At the DFT (r2SCAN) level, Sn_Ge in Ni2BaGe [P63/mmc] (1 in 8) shows a density of electronic states g(E) within roughly 0.4 eV on either side of the Fermi level of 0.676 states/eV per atom.
At the DFT (r2SCAN) level, Pb_Ag in AgRhF6 [R-3] (1 in 4) shows a density of electronic states g(E) within roughly 0.4 eV on either side of the Fermi level of 0.455 states/eV per atom, a spin polarisation of the electronic states near the Fermi level of -79.01 %, a net magnetic moment of the simulation cell (spin only) of 7 μB and a highest spin moment of any atom of 0.780 μB.
According to r²SCAN+rVV10, Co_Ni (next to 3 Ni, 6 Ru and 5 Si) in NiRuSi [P3m1] (1 in 12) has a density of electronic states g(E) within roughly 0.4 eV on either side of the Fermi level of 0.573 states/eV per atom.
According to DFT (r2SCAN), MoW4O12 [I4/mmm] has a density of electronic states g(E) within roughly 0.4 eV on either side of the Fermi level of 0.327 states/eV per atom, a spin polarisation of the electronic states near the Fermi level of 5.91 % and a highest spin moment of any atom of 1.337 μB.